{"formula": "alpha-quartz SiO2", "sg": "P3221", "case": "interstitial carbon atom (C(i)), defect charge -1, C1 point symmetry", "xc": "r2SCAN", "d(C–O) at the defect [Å]": 1.345, "total magnetic moment (spin contribution) [μB]": 1}
{"formula": "half-monolayer (2×1) phase of O in triply coordinated sites on Mo(110)", "case": "C atom (bonded to O and Ru, and to 3 Mo of the surface) of intact adsorbed tricarbonyl(2,3-dimethylbutadiene)ruthenium, coverage = 0.89/nm2", "xc": "r2SCAN+rVV10", "remark": "at best metastable, as a reacted form is lower", "internuclear distance of the carbon-oxygen bond [Å]": 1.33, "internuclear distance of the carbon-ruthenium bond [Å]": 2.00, "shortest C–Mo bond length to the surface [Å]": 2.17, "length of the longest bond from carbon to surface molybdenum [Å]": 2.31, "vertical offset Δz from the highest non-H atom of the pre-adsorption surface [Å]": 0.4}
{"formula": "hydroxylated m-HfO2(-111) slab with 2.3 singly coordinated and 2.3 bridge-bonded OH groups per nm² of surface", "case": "C atom (bonded to O and W; one of 5 alike) of intact adsorbed W(CO)6, coverage = 0.76/nm2", "xc": "r2SCAN+rVV10", "remark": "a bond of the surface opens", "internuclear distance of the carbon-oxygen bond [Å]": 1.17, "internuclear distance of the carbon-tungsten bond [Å]": 1.99, "vertical offset Δz from the highest non-H atom of the pre-adsorption surface [Å]": 1.1}
{"formula": "bare (110)-oriented tungsten surface", "case": "C atom (in CO; bonded to O, and to 4 W of the surface) of reacted tricarbonyl(1,3-cyclohexadiene)ruthenium (split into C8H8O2Ru (on W) and CO (on W)), coverage = 0.88/nm2", "xc": "r2SCAN+rVV10", "remark": "other products may be lower", "internuclear distance of the carbon-oxygen bond [Å]": 1.25, "shortest C–W bond length to the surface [Å]": 1.98, "length of the longest bond from carbon to surface tungsten [Å]": 2.76, "vertical offset Δz from the highest non-H atom of the pre-adsorption surface [Å]": 1.4}
{"formula": "bare (111)-oriented iridium surface", "case": "C atom (in C4MoO4; bonded to O and Mo, and to Ir of the surface) of reacted Mo(CO)6 (split into C4MoO4 (on Ir) and 2 × CO (on Ir)), coverage = 0.98/nm2", "xc": "r2SCAN+rVV10", "remark": "other products may be lower", "internuclear distance of the carbon-oxygen bond [Å]": 1.17, "internuclear distance of the carbon-molybdenum bond [Å]": 2.14, "length of the C-Ir bond to the substrate [Å]": 2.07, "vertical offset Δz from the highest non-H atom of the pre-adsorption surface [Å]": 2.2}
{"formula": "β-Si3N4(0001) with 6.0 NH2 and 6.0 NH per nm²", "case": "C atom (in C5HF6O2, which has no bond to the surface; bonded to O and 2 C; one of 2 alike) of reacted hexafluoroacetylacetone (enol) (split into C5HF6O2 (with no bond to the surface) and H (on N)), coverage 0.67 per nm²", "xc": "r2SCAN+rVV10", "remark": "other products may be lower", "internuclear distance of the carbon-oxygen bond [Å]": 1.24, "shortest C–C bond length [Å]": 1.41, "longest C-C bond distance [Å]": 1.55, "vertical offset Δz from the highest non-H atom of the pre-adsorption surface [Å]": 2.8}
{"formula": "bare Pt(111)", "case": "C atom (in C5MoO5; bonded to O and Mo, and to Pt of the surface; one of 3 alike) of the adsorbed product of the step Mo(CO)6 → Mo(CO)5* + CO*, coverage 0.94 per nm²", "xc": "r2SCAN+rVV10", "remark": "the program warned about the relaxation's electronic state; the product may have lower forms", "internuclear distance of the carbon-oxygen bond [Å]": 1.16, "internuclear distance of the carbon-molybdenum bond [Å]": 2.14, "length of the C-Pt bond to the substrate [Å]": 2.13, "vertical offset Δz from the highest non-H atom of the pre-adsorption surface [Å]": 2.4}
{"formula": "bare (100) face of TiN", "case": "C atom (bonded to 2 O, and to N of the surface) of intact adsorbed CO2, coverage = 0.86/nm2", "xc": "r2SCAN+rVV10", "internuclear distance of the carbon-oxygen bond [Å]": 1.27, "length of the C-N bond to the substrate [Å]": 1.40, "vertical offset Δz from the highest non-H atom of the pre-adsorption surface [Å]": 1.3}